MoRe3S4Te4 [R3m], P substituting for S (next to 3 Re), 1 in 8 | PBEsol (remark: doubtful) | electronic density of states near the Fermi level (within about 0.4 eV): 0.338 states/eV per atom
Cu2Sb [P4/nmm], under -1.5% of biaxial strain in the (001) plane | vdW-DF-cx | electronic density of states near the Fermi level (within about 0.4 eV): 0.292 states/eV per atom